Y2TaO5 (C2/m) by DFT-r2SCAN -> volume 13.6 Å³/atom
cobalt silicide Co3Si (Fm-3m) by DFT-r2SCAN -> volume 10.6 Å³/atom